Simulation summary

Compound, Symmetry, System, Method, Remark, Result
cubic CaMn7O12, -, "neutral Vac_{Mn} defect (6-fold site), 40-atom simulation cell", DFT (r2SCAN), not the ground state, mean outward shift of the defect site's first shell of neighbours 0.132 Å; largest shift of a host atom 0.442 Å
Zr3Ti3GaSb2, P-62m, "neutral Ti-on-Sb antisite, 27-atom cell", DFT (r2SCAN), -, mean outward shift of the defect site's first shell of neighbours -0.045 Å; largest shift of a host atom 0.096 Å
ZnTe, P-3m1, "neutral Te-on-Zn antisite, 36-atom cell", r2SCAN+D3(BJ), doubtful: the result may have an error that comes from the set-up or the analysis, mean outward shift of the defect site's first shell of neighbours 0.140 Å
GdSiO, #12, "neutral Vac_{Si} defect, 24-atom simulation cell", DFT (PBEsol), -, mean outward shift of the defect site's first shell of neighbours -0.141 Å; largest shift of a host atom 0.148 Å
Zr2Ta2WC5, #12, "neutral Vac_{Zr} defect, 30-atom simulation cell", DFT (r2SCAN), -, mean outward shift of the defect site's first shell of neighbours 0.051 Å; largest shift of a host atom 0.161 Å
MnFe3Co3Pt, #99, "neutral Vac_{Co} defect (next to 6 Co, 2 Fe, 2 Mn and 2 Pt), 32-atom simulation cell", DFT (PBEsol), not the ground state, mean outward shift of the defect site's first shell of neighbours -0.029 Å; largest shift of a host atom 0.083 Å
CdHg3S2Te2, Amm2, "neutral Hg vacancy (site 2 of 2), 32-atom cell", DFT (PBEsol), -, mean outward shift of the defect site's first shell of neighbours -0.319 Å; largest shift of a host atom 0.581 Å
Cd2BiAsO6, #36, "neutral Vac_{O} defect (site 2 of 4), 40-atom simulation cell", DFT (r2SCAN), -, mean outward shift of the defect site's first shell of neighbours -0.326 Å; largest shift of a host atom 0.817 Å
CsMgAgSe2, #12, "neutral Vac_{Ag} defect, 30-atom simulation cell", DFT (r2SCAN), -, mean outward shift of the defect site's first shell of neighbours -0.810 Å; largest shift of a host atom 0.810 Å
SnSi3, #6, "neutral Vac_{Sn} defect (site 1 of 3), 24-atom simulation cell", DFT (r2SCAN), -, mean outward shift of the defect site's first shell of neighbours -0.763 Å; largest shift of a host atom 2.473 Å
MgRh2Si, #123, "neutral Rh_{Si} defect, 32-atom simulation cell", DFT (r2SCAN), -, mean outward shift of the defect site's first shell of neighbours 0.091 Å; largest shift of a host atom 0.096 Å
Fe7Co, I4/mmm, "neutral Fe vacancy (site 1 of 3), 32-atom cell", DFT (r2SCAN), -, mean outward shift of the defect site's first shell of neighbours -0.105 Å; largest shift of a host atom 0.105 Å